Computed values

[DFT (PBEsol)] Cd5SSeTe3 [R3m], +3% biaxial strain in the (0001) plane (remark: doubtful: the gap is so narrow that the bands may be inverted): mean electron effective mass = 0.05 m_e
[rVV10] C₂H₈IN [#12], at 3 GPa (remark: doubtful): mean electron effective mass = 0.69 m_e